Simulation summary

ωB97M-V//r2SCAN+rVV10 gives bis(ethylcyclopentadienyl)ruthenium adsorbed on a full inhibitor layer of (dimethylamino)dimethyl(octyl)silane (bound by SiMe2(nOct)(NMe2) + H* → SiC10H23* + C2H7N; 2.8 per nm²), less one molecule per cell, on OH-terminated amorphous SiO₂ (4.1 OH nm⁻²) (lateral cell area: 1.45 nm²) (remark: not checked against measurements; a better pose may have been missed; one patch of a glass that a learned potential made; the reference layer relaxed to a lower form; the slab has a lower form) an adsorption energy for molecular (undissociated) adsorption, negative if favourable of -0.98 eV.

rev-vdW-DF2//r2SCAN+rVV10 gives the reaction Hf(NMe2)4 → C8H23HfN4* + H* (by C-H scission; Hf(NMe2)4 = tetrakis(dimethylamido)hafnium) at a full inhibitor layer of (3-aminopropyl)triethoxysilane (bound by APTES → SiC7H18NO2* + C2H5O*; 1.3 per nm²) on bare W(110) surface (lateral cell area: 1.48 nm²) (remark: not checked against measurements; the reference layer relaxed to a lower form) a transition-state level, with the zero of energy at the separated reactants of 1.32 eV and a transition-state energy difference between the inhibited and uninhibited surfaces (inhibited − uninhibited, each at its best site) of 4.36 eV.

transition-state theory on r2SCAN+rVV10 predicts that the reaction [C8H17S]* + Hf(NMe2)4 → NMe2* + [C8H17S]Hf(NMe2)3 (Hf(NMe2)4 = tetrakis(dimethylamido)hafnium) at a full inhibitor layer of 1-octanethiol (bound by OctSH → C8H17S* + ½ H2; 5.7 per nm²) on bare Ru(0001) surface (at a gas pressure of 10 Pa, in a 1.57 nm² simulation cell) (remark: not checked against measurements; an inhibitor lifts off the surface, over an unknown barrier; from a constrained structure, not a true saddle; the final products' energy is unknown; with estimated vibrations) has a log10 of the site-normalised net rate (s⁻¹) at 150 °C, parallel reactions not considered of -96.1, a log10 of the site-normalised net rate (s⁻¹) at 250 °C, parallel reactions not considered of -79.0 and a log10 of the site-normalised net rate (s⁻¹) at 350 °C, parallel reactions not considered of -67.4.

r2SCAN+rVV10 gives the reaction MoOCl4 → MoCl4* + O* on uncovered cubic TaN(100) in a distorted form (lateral cell area: 1.54 nm²) (remark: not checked against measurements; a structure isn't fully relaxed; the ideal slab's distortion is peculiar to this cell) a ΔE_rxn (separated reactants → adsorbed products, surface annealed) of -7.95 eV.

transition-state theory on r2SCAN+rVV10 predicts that tricarbonyl(2,3-dimethylbutadiene)ruthenium adsorbed on Si(100)-(2×1), with one OH and one H on each dimer, and every OH on the same side of the row (1.18 nm² cell) (remark: not checked against measurements) has an Arrhenius activation energy for molecular desorption (250 °C) of 0.59 eV, a log10 of the pre-exponential factor for molecular desorption in s⁻¹ at 250 °C of 18.1, a log10 of the molecular desorption rate constant in s⁻¹ at 150 °C of 11.1 and a log10 of the molecular desorption rate constant in s⁻¹ at 250 °C of 12.4.

r2SCAN+rVV10 predicts that bis(cyclopentadienyl)ruthenium adsorbed on amorphous-like RuO₂ layer on Ru(0001) with 3.8 surface OH per nm² (modelling Ru's native oxide) (lateral cell area: 1.57 nm²) (remark: one patch of a glass that a learned potential made) has a d(Ru_ads–H_surf), shortest of 2.52 Å and a net Bader charge of the adsorbed molecule of 0.14 e.

transition-state theory on optB88-vdW//r2SCAN+rVV10 gives MoCl5 adsorbed on a full inhibitor layer of CF3C2H4SH (bound by CF3C2H4SH → C3H4SF3* + ½ H2; 5.6 per nm²) on clean TiN (100) facet (at a gas pressure of 10 Pa, in a 1.78 nm² simulation cell) (remark: not checked against measurements; with estimated vibrations) a log10 θ_mol,eq (fractional, non-reactive) at 400 °C of -10.4.

r2SCAN+rVV10 predicts that H2 adsorbed on amorphous HfO₂ with 6.7 OH/nm² after O-H* + Ru(dmpd)2 → O-Ru(dmpd)* + Hdmpd (lateral cell area: 1.19 nm²) (remark: one patch of a glass that a learned potential made; the precursor's own reaction is doubtful) has a change in the cell's dipole moment on adsorption (positive if its positive end points outward) of 0.17 e Å, a ZPVE contribution to the adsorption energy of 0.16 eV and an entropy change on adsorption (harmonic approximation, 250 °C, 1 bar) of -124 J/(mol K).

rev-vdW-DF2//r2SCAN+rVV10 gives the reaction Ge-H* + MoOCl4 → Ge-MoOCl3* + HCl on H-capped germanium (100)-(2×1) surface, one H on each atom of the dimers (lateral cell area: 1.28 nm²) (remark: r2SCAN+rVV10 missed its lab check on barriers; an electron probably moves on adsorption; the path was followed in a higher electronic state) an activation energy from the adsorbed state of 0.96 eV.

transition-state theory on ωB97M-V//r2SCAN+rVV10 gives the reaction Cl* + Hf(NMe2)4 → NMe2* + HfCl(NMe2)3 (Hf(NMe2)4 = tetrakis(dimethylamido)hafnium) on (0001)-oriented β-Si₃N₄ surface functionalized with chlorine at 6.0 atoms/nm² and NH at 6.0 groups/nm² (at a gas pressure of 10 Pa, in a 1.50 nm² simulation cell) (remark: not checked against measurements) a lg(k_des/s⁻¹) for gaseous product desorption, T = 250 °C of 12.6.

transition-state theory on HSE06-D3(BJ)//r2SCAN+rVV10 gives the reaction C2H5O* + H2 → EtOH + H* at a full inhibitor layer of ethanol (bound by EtOH + OH* → C2H5O* + H2O; 4.5 per nm²) on hydroxylated (-111) surface of monoclinic ZrO₂, with 4.5 bridging OH groups per nm² (at a gas pressure of 10 Pa, in a 1.33 nm² simulation cell) (remark: r2SCAN+rVV10 missed its lab check on layers' densities and losses) an Arrhenius activation energy of the reaction from the adsorbed state at 250 °C of 1.29 eV, a log10 of the rate constant from the adsorbed state in s⁻¹ at 250 °C of -1.4, a log10(k_−1/s⁻¹) for the reverse step at 250 °C of 9.6, an Ea,des of the gaseous product at 250 °C (Arrhenius) of 0.99 eV, a lg(k_des/s⁻¹) for gaseous product desorption, T = 250 °C of 7.3 and a log10 of the reactive sticking coefficient at 250 °C of -16.7.

rev-vdW-DF2//r2SCAN+rVV10 gives the reaction CoCp(CO)2 → Co(C5H5)(CO)* + CO* (CoCp(CO)2 = dicarbonyl(cyclopentadienyl)cobalt) at a full inhibitor layer of (dimethylamino)trimethylsilane (bound by SiMe3(NMe2) → SiC5H14N* + ½ H2; 2.0 per nm²), less one molecule per cell, on bare Co(0001) (1.47 nm² cell) (remark: not checked against measurements) a transition-state level, with the zero of energy at the separated reactants of -2.53 eV, an activation energy from the adsorbed state of 0.18 eV, a transition-state energy difference between the inhibited and uninhibited surfaces (inhibited − uninhibited, each at its best site) of -0.14 eV and a ΔE_rxn (separated reactants → adsorbed products) of -2.87 eV.

optB88-vdW//r2SCAN+rVV10 gives the reaction HfCp(NMe2)3 → Hf(NMe2)3* + C5H5* (HfCp(NMe2)3 = (cyclopentadienyl)tris(dimethylamido)hafnium) on bare Pt(111) surface (lateral cell area: 1.07 nm²) (remark: not checked against measurements; its electronic state is in doubt) a ΔE_rxn (separated reactants → adsorbed products, surface annealed) of -3.47 eV.

transition-state theory on r2SCAN+rVV10 gives the reaction Hf(NMe2)4 → C8H23HfN4* + H* (by C-H scission; Hf(NMe2)4 = tetrakis(dimethylamido)hafnium) on clean C54-TiSi₂(001) (at a gas pressure of 10 Pa, in a 1.57 nm² simulation cell) (remark: this method missed its lab check on sticking probabilities; assumes that the H is carried off; the slab has a lower form) a log10 of the site-normalised net rate (s⁻¹) at 150 °C, parallel reactions not considered of 2.5 and a log10 of the site-normalised net rate (s⁻¹) at 250 °C, parallel reactions not considered of 3.9.

r2SCAN+rVV10 predicts that the reaction HfCl4 → HfCl3* + Cl* at a full inhibitor layer of imidazole (bound by imidazole → C3H3N2* + ½ H2; 6.1 per nm²), less one molecule per cell, on bare Cu(111) surface (lateral cell area: 1.48 nm²) has a QTAIM charge of the reacting Cu atom at the transition state of 0.05 e, a QTAIM charge of the reacting Hf atom at the transition state of 2.26 e and a QTAIM charge of the reacting Cl atom at the transition state of -0.68 e.

optB88-vdW//r2SCAN+rVV10 gives the reaction Si-H* + SiH3Cl → Si-SiH3* + HCl on 2×1 reconstruction of the Si₀.₅Ge₀.₅ (100) surface terminated with one hydrogen per dimerized atom (lateral cell area: 1.22 nm²) (remark: not checked against measurements; one random arrangement of the alloy) a ΔE_rxn (separated reactants → adsorbed products) of 0.43 eV, an E(separated products) − E(separated reactants) of 0.56 eV and a reaction energy for desorption of the gaseous product of 0.13 eV.

transition-state theory on optB88-vdW//r2SCAN+rVV10 predicts that the reaction MoO2Cl2 → MoO2Cl* + Cl* at a full inhibitor layer of trichloro(propyl)silane (bound by Si(nPr)Cl3 → SiC3H7* + 3 Cl*; 2.0 per nm²) on bare Mo(110) surface (at a gas pressure of 10 Pa, in a 1.54 nm² simulation cell) (remark: not checked against measurements; from a constrained structure, not a true saddle; the inhibitors move aside, over an unknown barrier; the top may be a constrained point on the way into the layer; with estimated vibrations) has a log10 of the rate constant from the adsorbed state in s⁻¹ at 400 °C of 11.3.

transition-state theory on r2SCAN+rVV10 predicts that the reaction O-H* + HfCl4 → O-HfCl3* + HCl on hydroxylated (0001) face of hexagonal La₂O₃ at an areal OH density of 10.0 nm⁻² (at a gas pressure of 10 Pa, in a 1.20 nm² simulation cell) (remark: not checked against measurements; other bonds change too; the slab has a lower form; the surface has many forms, and lower ones may exist) has a lg(A/s⁻¹), desorption of the gaseous product, T = 250 °C of 15.3 and a lg(k_des/s⁻¹) for gaseous product desorption, T = 250 °C of 10.1.

r2SCAN+rVV10 gives the reaction O-H* + MoCl5 → O-MoCl4* + HCl at a full inhibitor layer of trimethoxy(propyl)silane (bound by Si(nPr)(OMe)3 + H* → SiC5H13O2* + CH4O; 1.6 per nm²) on OH-terminated amorphous Ta₂O₅ (4.7 OH nm⁻²) (lateral cell area: 1.27 nm²) (remark: not checked against measurements; one patch of a glass that a learned potential made; the slab has a lower form) a transition-state level, with the zero of energy at the separated reactants of 0.07 eV, an activation energy from the adsorbed state of 1.26 eV, a transition-state energy difference between the inhibited and uninhibited surfaces (inhibited − uninhibited, each at its best site) of 2.21 eV and an E(separated products) − E(separated reactants) of -0.28 eV.

HSE06-D3(BJ)//r2SCAN+rVV10 gives the reaction O-H* + Ru(PhEt)(Et-chd) → O-Ru(PhEt)(Et-chd·H)* (Ru(PhEt)(Et-chd) = (1-ethyl-1,4-cyclohexadiene)(ethylbenzene)ruthenium) on OH-terminated amorphous InGaZnO₄ (6.9 OH nm⁻²) (lateral cell area: 1.16 nm²) (remark: not checked against measurements; one patch of a glass that a learned potential made; the slab has a lower form) a ΔE_rxn (separated reactants → adsorbed products) of -0.91 eV.

transition-state theory on rev-vdW-DF2//r2SCAN+rVV10 gives the reaction O-H* + Ru(EtCp)(dmpd) → O-Ru(EtCp)* + Hdmpd (Ru(EtCp)(dmpd) = (2,4-dimethylpentadienyl)(ethylcyclopentadienyl)ruthenium) on amorphous MoO3 with 4.1 OH per nm² (a model of molybdenum's native oxide) (1.46 nm² cell, gas at 10 Pa) (remark: this method missed its lab check on sticking probabilities; an electron probably moves on adsorption; an upper limit; from a constrained structure, not a true saddle; its electronic state is in doubt; one patch of a glass that a learned potential made; the adsorbed molecule is an ion; with estimated vibrations) a log10 of the site-normalised net rate (s⁻¹) at 150 °C, parallel reactions not considered of -0.8, a log10 of the site-normalised net rate (s⁻¹) at 250 °C, parallel reactions not considered of 0.2, a log10 of the site-normalised net rate (s⁻¹) at 350 °C, parallel reactions not considered of 0.2 and a log10 of the site-normalised net rate (s⁻¹) at 450 °C, parallel reactions not considered of 0.1.

optB88-vdW//r2SCAN+rVV10 gives TiCl4 adsorbed on a full inhibitor layer of (dimethylamino)trimethylsilane (bound by SiMe3(NMe2) + H* → SiC3H9* + C2H7N; 3.4 per nm²) on OH-terminated amorphous TiO₂ (4.1 OH nm⁻²) (lateral cell area: 1.46 nm²) (remark: not checked against measurements; one patch of a glass that a learned potential made) an adsorption energy for molecular (undissociated) adsorption, negative if favourable of -0.99 eV.

transition-state theory on ωB97M-V//r2SCAN+rVV10 predicts that bis(cyclopentadienyl)ruthenium adsorbed on F-terminated amorphous Al₂O₃ (7.2 F nm⁻²) (at a gas pressure of 10 Pa, in a 1.11 nm² simulation cell) (remark: not checked against measurements; one patch of a glass that a learned potential made; the slab has a lower form) has a log10 θ_mol,eq (fractional, non-reactive) at 250 °C of -3.4.

transition-state theory on optB88-vdW//r2SCAN+rVV10 (no better than guessing on published processes) gives the initial uptake of MoO2Cl2 with no inhibitor on bare Mo(110) versus hydroxylated wurtzite ZnO(0001), with 5.6 bridging OH per nm² (precursor pressure of 10 Pa) (remark: r2SCAN+rVV10 missed its lab check on sticking probabilities; first steps on ideal surfaces, not a film's selectivity; this approach missed its lab check on selectivity; uptake on Mo(110) may be too high; uptake on ZnO may be too high) a base-10 logarithm of the uptake rate on Mo(110) relative to ZnO at 250 °C of 0.0, a base-10 logarithm of the uptake rate on Mo(110) relative to ZnO at 400 °C of 0.0 and a base-10 logarithm of the uptake rate on Mo(110) relative to ZnO at 550 °C of 0.0.